Formula  System  Functional  Result
gaseous SiF2ClBr  name: bromochlorodifluorosilane  ωB97M-V//ωB97X-D3(BJ)  Si 3s share of the extra electron's orbital in the relaxed anion 31 %; Br 4p share of the extra electron's orbital in the relaxed anion 22 %; Si 3p share of the extra electron's orbital in the relaxed anion 19 %; Cl 3p share of the extra electron's orbital in the relaxed anion 15 %; F 2p share of the extra electron's orbital in the relaxed anion 4 %; share of the extra electron's orbital in the relaxed anion that lies outside the free atoms' occupied shells 6 %
gaseous SiF2(OMe)  name: difluoro(methoxo)silicon  ωB97M-V//ωB97X-D3(BJ)  Si 3s share of the extra electron's orbital in the relaxed anion 40 %; Si 3p share of the extra electron's orbital in the relaxed anion 36 %; F 2p share of the extra electron's orbital in the relaxed anion 13 %; share of the extra electron's orbital in the relaxed anion that lies outside the free atoms' occupied shells 4 %; root-mean-square radius of the extra electron's orbital in the relaxed anion 1.6 Å
gaseous SiOCl(OH)  name: chloro(hydroxo)oxosilicon  ωB97M-V//ωB97X-D3(BJ)  Si 3s share of the extra electron's orbital in the relaxed anion 28 %; Si 3p share of the extra electron's orbital in the relaxed anion 25 %; O 2p share of the extra electron's orbital in the relaxed anion 23 %; Cl 3p share of the extra electron's orbital in the relaxed anion 11 %; share of the extra electron's orbital in the relaxed anion that lies outside the free atoms' occupied shells 10 %; root-mean-square radius of the extra electron's orbital in the relaxed anion 1.9 Å
gaseous SiF2(NCO)  name: difluoro(isocyanato)silicon  ωB97M-V//ωB97X-D3(BJ)  Si 3s share of the extra electron's orbital in the relaxed anion 40 %; Si 3p share of the extra electron's orbital in the relaxed anion 31 %; F 2p share of the extra electron's orbital in the relaxed anion 12 %; N 2p share of the extra electron's orbital in the relaxed anion 5 %; share of the extra electron's orbital in the relaxed anion that lies outside the free atoms' occupied shells 5 %; root-mean-square radius of the extra electron's orbital in the relaxed anion 1.8 Å
gaseous SiCl2(OH)2  name: dichlorodihydroxysilane  ωB97M-V//ωB97X-D3(BJ)  Si 3s share of the extra electron's orbital in the relaxed anion 29 %; Cl 3p share of the extra electron's orbital in the relaxed anion 27 %; Si 3p share of the extra electron's orbital in the relaxed anion 25 %; O 2p share of the extra electron's orbital in the relaxed anion 10 %; share of the extra electron's orbital in the relaxed anion that lies outside the free atoms' occupied shells 7 %; root-mean-square radius of the extra electron's orbital in the relaxed anion 2.0 Å